DFT results

MgBaO$_{2}$ (P3$_{1}$21) by r2SCAN → volume 17 Å3/atom
ordered Hg$_{0.5}$Zn$_{0.5}$S (R3m) by PBEsol → calculated energy band gap 0.2 eV
AuW$_{5}$ (Cmmm) by PET-MAD-S 1.6 (machine-learned potential) → E$_{f}$ 0.3 eV atom⁻¹
YScGe2 (Amm2) by r2SCAN → density of states within about 0.2 eV of the Fermi energy 0.475 states/eV per atom, ⟨v$_{F}$⟩ 4.764 10⁵ m/s, Drude ħω_p (rms average over x, y and z) 3.825 eV, direction-averaged ρλ 17.34 10⁻¹⁶ Ω m²
Zn$_{2}$Mg$_{2}$Se$_{3}$Te (C2) by MACE-MPA-0 (machine-learned potential) → E$_{f}$ -0.9 eV atom⁻¹
TiMo3Si2C6 (P3m1), +1.5% uniaxial strain along [0001] by HSE06 → volume 12 Å3/atom
Na2Hf3ZrN6 (Cm) by MACE-MPA-0 (machine-learned potential) → volume 13 Å3/atom
CuAg$_{3}$Cl$_{4}$ (I$\bar{4}$2m) by PET-OMat-S (machine-learned potential) → frequency of the lowest Γ-point optical mode (negative values denote imaginary frequencies) 19.05 cm^-1
Ag$_{6}$Sc$_{2}$Mg$_{3}$Ca (I4mm) by r2SCAN → density of states within about 0.4 eV of the Fermi energy 0.493 states/eV per atom, highest Gamma-point phonon wavenumber of the calculated cell 231.1 cm^-1, mixing energy relative to Ca$_{2}$ScAg$_{3}$ and Mg$_{2}$ScAg$_{3}$ in the P4/mmm structure 11.97 meV per atom
TlPtNb (F$\bar{4}$3m) by HSE06 (remark: doubtful: it includes the strain energy of another functional's geometry) → E$_{f}$ -0.3 eV atom⁻¹
ordered In$_{2}$Se$_{2.5}$S$_{0.5}$ (Pm) by PBEsol (remark: doubtful) → mean electronic dielectric constant ε$_{∞}$ 9.393, polarization-averaged long-wavelength refractive index 3.065
CuZn$_{2}$ (P4/nmm), -3.6% (001) biaxial strain, out-of-plane dimension fixed by HISS → frequency of the lowest Γ-point optical mode (negative values denote imaginary frequencies) 97.32 cm^-1